[WC] K2SBr6 in Fm-3m (remark: doubtful): directionally averaged hole effective mass (harmonic mean) = 0.931 m₀
[PBEsol+D3(BJ)] Rb2HOCl in P21/m (remark: doubtful): directionally averaged hole effective mass (harmonic mean) = 9.289 m₀